First-principles data

Mg₄MnPd₅ [#123]
functional: PBEsol+SOC
remark: not the ground state; doubtful
density of states N(E) averaged over approximately E_F ± 0.2 eV: 0.337 states/eV per atom

D0a NbNi₃
functional: r²SCAN-L
density of states N(E) averaged over approximately E_F ± 0.2 eV: 0.661 states/eV per atom

CuZrF₆ [#148]
functional: r²SCAN+D3(BJ)
density of states N(E) averaged over approximately E_F ± 0.2 eV: 0.588 states/eV per atom
spin polarization near the Fermi level: -100 %
largest atomic spin magnetic moment: 0.807 Bohr magnetons
ΔE (vs. P-3 phase): -93.54 meV per atom

Cd₃PbS₂Te₂ [#6]
functional: PBEsol+D3(BJ)
density of states N(E) averaged over approximately E_F ± 0.2 eV: 0.069 states/eV per atom

TiMo₃N₄ [#10]
functional: GGA-PBEsol
density of states N(E) averaged over approximately E_F ± 0.2 eV: 0.428 states/eV per atom

PdNiSn2 [P4mm], +1.5% biaxial strain in the (001) plane
functional: v2-sregTM
density of states N(E) averaged over approximately E_F ± 0.2 eV: 0.391 states/eV per atom
average electron speed at the Fermi level: 6.011 10⁵ m/s

ScRuAl₅ [#123]
functional: r²SCAN
density of states N(E) averaged over approximately E_F ± 0.2 eV: 0.351 states/eV per atom
shear modulus (VRH average): 71.70 GPa
isotropic Young's modulus in the Voigt–Reuss–Hill (VRH) scheme: 176.3 GPa
C11: 214.1 GPa
C12: 34.97 GPa
C13: 72.97 GPa

Nb6MnMg [Pm-3], -2.4% uniaxial strain along [111]
functional: r²SCAN+SOC
remark: doubtful: the average over energy may be far from the value at the Fermi level itself, and can even change the other way
density of states N(E) averaged over approximately E_F ± 0.2 eV: 0.703 states/eV per atom

Au₅SnSb [#123]
functional: GGA-PBEsol
density of states N(E) averaged over approximately E_F ± 0.2 eV: 0.413 states/eV per atom

WPd₆Ga [#123], +2% (100) biaxial strain, out-of-plane dimension fixed
functional: LDA
density of states N(E) averaged over approximately E_F ± 0.2 eV: 0.753 states/eV per atom

Rh₈Cu [#139], [001], [100] shear strain component = +1.5%
functional: GAM
density of states N(E) averaged over approximately E_F ± 0.2 eV: 1.866 states/eV per atom

TaTiNb5Pd [Immm], +1.2% uniaxial strain along [100]
functional: r²SCAN
density of states N(E) averaged over approximately E_F ± 0.2 eV: 1.273 states/eV per atom
E(ε) − E(0): 0.985 meV per atom
longitudinal stress in uniaxial tension (+) or compression (−): 1.458 GPa

InNbS₃ [#11]
functional: rev-vdW-DF2
density of states N(E) averaged over approximately E_F ± 0.2 eV: 0.203 states/eV per atom

Ca2Co3Au [R-3m]
functional: GGA-PBEsol
density of states N(E) averaged over approximately E_F ± 0.2 eV: 0.835 states/eV per atom
spin polarization near the Fermi level: -55.47 %
largest atomic spin magnetic moment: 1.359 Bohr magnetons
m_L (most magnetic element): 0.079 Bohr magnetons
shear modulus (VRH average): 47.18 GPa
isotropic Young's modulus in the Voigt–Reuss–Hill (VRH) scheme: 123.0 GPa

Ta₂TiMoSi₄ [#25], uniaxial strain ∥ [010]: -1%
functional: r²SCAN+SOC
density of states N(E) averaged over approximately E_F ± 0.2 eV: 0.420 states/eV per atom
E(ε) − E(0): 0.934 meV per atom
longitudinal stress in uniaxial tension (+) or compression (−): -1.905 GPa

WGeO4 [P4/mmm], at 3 GPa
functional: r²SCAN
density of states N(E) averaged over approximately E_F ± 0.2 eV: 0.541 states/eV per atom

YRh₂P₂ [#129], uniaxial strain ∥ [001]: +2%, transverse dimensions constant
functional: LDA
density of states N(E) averaged over approximately E_F ± 0.2 eV: 0.500 states/eV per atom

Ta5Nb3 [P4/mmm], +1.5% biaxial strain in the (001) plane, other dimensions held
functional: SOGGA
density of states N(E) averaged over approximately E_F ± 0.2 eV: 1.457 states/eV per atom
mean in-plane stress σ_∥ (positive = tensile): 6.475 GPa

Zr₂TaNbGe₂ [#71], biaxially strained by +2.4% in the (001) plane
functional: BEEF-vdW
remark: doubtful: the average over energy may be far from the value at the Fermi level itself, and can even change the other way
density of states N(E) averaged over approximately E_F ± 0.2 eV: 0.525 states/eV per atom

Co [#166]
functional: PBEsol+SOC
density of states N(E) averaged over approximately E_F ± 0.2 eV: 0.983 states/eV per atom
largest atomic spin magnetic moment: 1.623 Bohr magnetons
largest magnitude of the atomic orbital moment μ_L: 0.072 Bohr magnetons
experiment: Co (phase not stated): ordered moment 1.71 μB (for Co, net of 3d and 4s parts, neutron diffraction)

GeSbTe₃ [#160]
functional: LDA
density of states N(E) averaged over approximately E_F ± 0.2 eV: 0.504 states/eV per atom

Ag₂Te₃ [#43], [001], [100] shear strain component = +1.8%
functional: optB88-vdW
density of states N(E) averaged over approximately E_F ± 0.2 eV: 0.066 states/eV per atom

BaAg2AlTe4 [I-42m], on the lattice of BaAg2AlSe4
functional: HSE
density of states N(E) averaged over approximately E_F ± 0.2 eV: 0.259 states/eV per atom

Am₂O₂BrCl [#99], biaxially strained by +2% in the (100) plane
functional: r²SCAN
remark: doubtful
density of states N(E) averaged over approximately E_F ± 0.2 eV: 0.657 states/eV per atom
spin polarization near the Fermi level: 100 %

MoPt2-type VPt₂
functional: optB88-vdW
density of states N(E) averaged over approximately E_F ± 0.2 eV: 0.698 states/eV per atom
average electron speed at the Fermi level: 4.615 10⁵ m/s

Ba₂AsVN₄ [#99]
functional: GGA-PBEsol
density of states N(E) averaged over approximately E_F ± 0.2 eV: 0.180 states/eV per atom

NiAl3 [Pmmm], -0.8% biaxial strain in the (001) plane
functional: SCAN
density of states N(E) averaged over approximately E_F ± 0.2 eV: 0.362 states/eV per atom
average electron speed at the Fermi level: 8.209 10⁵ m/s
E(ε) − E(0): 0.998 meV per atom
mean in-plane stress σ_∥ (positive = tensile): -0.727 GPa

CaMgNiGa₂ [#123], at 1.5 gigapascals
functional: GGA-PBEsol
density of states N(E) averaged over approximately E_F ± 0.2 eV: 0.498 states/eV per atom

Ge2HgS2Te [P-3m1], at 1.5 GPa
functional: TM
density of states N(E) averaged over approximately E_F ± 0.2 eV: 0.164 states/eV per atom

Ni₃AgSn₃ [#8], fixed Ni₃CuSn₃ cell
functional: r²SCAN
density of states N(E) averaged over approximately E_F ± 0.2 eV: 0.489 states/eV per atom

FePd₂Ni [#10]
functional: GGA-PBEsol
density of states N(E) averaged over approximately E_F ± 0.2 eV: 1.001 states/eV per atom
average electron speed at the Fermi level: 2.948 10⁵ m/s
spin polarization near the Fermi level: -70.20 %
largest atomic spin magnetic moment: 3.019 Bohr magnetons

HfTiCo₂Ge₄ [#99]
functional: r²SCAN
density of states N(E) averaged over approximately E_F ± 0.2 eV: 0.485 states/eV per atom
shear modulus (VRH average): 84.85 GPa
isotropic Young's modulus in the Voigt–Reuss–Hill (VRH) scheme: 211.7 GPa
C11: 241.6 GPa
C12: 101.9 GPa
C13: 95.77 GPa